With r2SCAN+rVV10, we obtain for CrPSe3S [No. 12] an elastic shear modulus of 18.0 GPa, a modulus of elasticity of 44.9 GPa, a negative ratio of transverse to axial strain of 0.24, a density ρ of 4.24 g/cm³, a K of 22.7 GPa and an elastic anisotropy (universal index) of 4.3.
Calculations on Ba2CaCuMn2F14 [No. 15] with r2SCAN+U yield a magnetization M of 0.35 Bohr magnetons per atom.
With r²SCAN, we obtain for Sc6Sb3TeSe2 [C2/m] a V/N of 23.8 Å3/atom.
With r2SCAN shifted to the HSE06 gap, we obtain for Ba2TaN3 [No. 15] a 589 nm refractive index along an indicatrix axis inclined at 13° to a of 2.47, a refractive index along the b axis at 589 nm of 2.52 and a refractive index at 12° from [001] at a wavelength of 589 nm of 2.53.